[WC] NaLuTe2 in R-3m: directional harmonic mean hole mass ⟨1/mh*⟩⁻¹ = 0.288 m0
[HSE06 hybrid DFT] rhombohedral Rb₂LuGaCl₆ in R-3 (remark: doubtful): directional harmonic mean hole mass ⟨1/mh*⟩⁻¹ = 0.931 m0